With r2SCAN+rVV10, against HSE06's band edges, we obtain for fluorine incorporated on the oxygen sublattice in Ta2W2O11 (R-3m) a donor transition level below the conduction band minimum of 0.67 eV and a deepest defect transition level, from the nearer of the VBM and CBM of 0.67 eV.